1. a-Al<sub>2</sub>O<sub>3</sub> with a surface OH coverage of 7.2 per nm², reaction O-H* + Ru(cymene)(chd) → O-Ru(cymene)(chd·H)* (Ru(cymene)(chd) = (1,3-cyclohexadiene)(p-cymene)ruthenium), 1.11 nm² slab cell, gas phase at 10 Pa: transition-state theory on r2SCAN+rVV10 (remark: this method missed its lab check on sticking probabilities; a lower path may exist; crowded by its periodic images; one patch of a glass that a learned potential made; the saddle may be that of another motion; the slab has a lower form) log10 k<sub>r</sub> (reverse reaction, k<sub>r</sub> in s⁻¹) at 250 °C 10.3
2. bare TiN(100) surface, reaction [CH3O]* + Hf(NMe2)4 → NMe2* + [CH3O]Hf(NMe2)3 (Hf(NMe2)4 = tetrakis(dimethylamido)hafnium) at a full inhibitor layer of trimethoxy(propyl)silane (bound by Si(nPr)(OMe)3 → SiC5H13O2* + CH3O*; 1.7 per nm²), less one molecule per cell,, 1.78 nm² slab cell, gas phase at 10 Pa: transition-state theory on r2SCAN+rVV10 (remark: not checked against measurements; from a constrained structure, not a true saddle; in the adsorbed product the ligand only bridges to the surface; its electronic state is in doubt; the constraint may raise the top; the products lie above the transition state; with estimated vibrations) log10 k<sub>r</sub> (reverse reaction, k<sub>r</sub> in s⁻¹) at 250 °C 7.4
3. a-HfO<sub>2</sub> with a surface OH coverage of 6.7 per nm², reaction [C5H7O2]* + Hf(MeCp)2Me(OMe) → Me* + [C5H7O2]Hf(MeCp)2(OMe)* (Hf(MeCp)2Me(OMe) = methoxo(methyl)bis(methylcyclopentadienyl)hafnium) at a full inhibitor layer of acetylacetone (enol) (bound by Hacac + OH* → C5H7O2* + H2O; 3.3 per nm²), 1.19 nm² slab cell, gas phase at 10 Pa: transition-state theory on r2SCAN+rVV10 (remark: not checked against measurements; a product has no bond to the surface, and might desorb; an unconfirmed saddle; one patch of a glass that a learned potential made; with estimated vibrations) log10 k<sub>r</sub> (reverse reaction, k<sub>r</sub> in s⁻¹) at 250 °C -0.3
4. SiOCH, modeled as methylated amorphous SiO<sub>2</sub> with 2.8 Si-CH<sub>3</sub> and 1.4 OH per nm², reaction O-H* + Mo(NMe2)4 → O-Mo(NMe2)3* + HNMe2 (Mo(NMe2)4 = tetrakis(dimethylamido)molybdenum), 1.45 nm² slab cell, gas phase at 10 Pa: transition-state theory on r2SCAN+rVV10 (remark: this method missed its lab check on sticking probabilities; its electronic state is in doubt; one patch of a glass that a learned potential made; the slab may have a lower form) log10 k<sub>r</sub> (reverse reaction, k<sub>r</sub> in s⁻¹) at 250 °C 11.1
5. clean ruthenium (0001) surface, reaction HfCl4 → HfCl3* + Cl* at a full inhibitor layer of 2,2,6,6-tetramethyl-3,5-heptanedione (enol) (bound by Hthd → C11H19O2* + ½ H2; 1.9 per nm²), 1.57 nm² slab cell, gas phase at 10 Pa: transition-state theory on r2SCAN+rVV10 (remark: not checked against measurements; a higher saddle may lie on the way; other bonds change too; the inhibitors move aside, over an unknown barrier; with estimated vibrations) log10 k<sub>r</sub> (reverse reaction, k<sub>r</sub> in s⁻¹) at 250 °C 4.5, log10 of the reaction probability per surface collision at 250 °C 0.0
6. clean tungsten (110) surface, reaction Mo(MeCp)(CO)2(NO) → O* + C8H7MoNO2* (Mo(MeCp)(CO)2(NO) = dicarbonyl(methylcyclopentadienyl)(nitrosyl)molybdenum) at a full inhibitor layer of acetylacetone (enol) (bound by Hacac → C5H7O2* + ½ H2; 2.7 per nm²), 1.48 nm² slab cell, gas phase at 10 Pa: transition-state theory on rev-vdW-DF2//r2SCAN+rVV10 (remark: not checked against measurements; a spectator ligand has slipped on or left its metal; from a constrained structure, not a true saddle; the top may be a constrained point on the way into the layer; with estimated vibrations) log10 k<sub>r</sub> (reverse reaction, k<sub>r</sub> in s⁻¹) at 250 °C -2.2
7. clean molybdenum (110) surface, reaction MoCl5 → MoCl4* + Cl* at a full inhibitor layer of butanoic acid (bound by nPrCOOH → C4H7O* + O* + ½ H2; 3.9 per nm²), 1.54 nm² slab cell, gas phase at 10 Pa: transition-state theory on r2SCAN+rVV10 (remark: not checked against measurements; from a constrained structure, not a true saddle; other bonds change too; the inhibitors move aside, over an unknown barrier; the top may be a constrained point on the way into the layer; with estimated vibrations) log10 k<sub>r</sub> (reverse reaction, k<sub>r</sub> in s⁻¹) at 400 °C 8.7
8. a-Si<sub>3</sub>N<sub>4</sub> surface bearing 4.3 NH<sub>2</sub> groups and 4.3 NH groups per nm², reaction [C2H3O2]* + Mo(PhEt)2 → [C2H3O2]Mo(PhEt)* + PhEt (Mo(PhEt)2 = bis(ethylbenzene)molybdenum) at a full inhibitor layer of acetic acid (bound by AcOH + NH2* → C2H3O2* + NH3; 4.3 per nm²), 1.16 nm² slab cell, gas phase at 10 Pa: transition-state theory on optB88-vdW//r2SCAN+rVV10 (remark: not checked against measurements; from a constrained structure, not a true saddle; its edge-sharing tetrahedra may be unusually reactive; one patch of a glass that a learned potential made; the slab has a lower form; the top may be a constrained point on the way into the layer; with estimated vibrations) log10 k<sub>r</sub> (reverse reaction, k<sub>r</sub> in s⁻¹) at 250 °C 5.6, log10 of the reaction probability per surface collision at 250 °C -19.1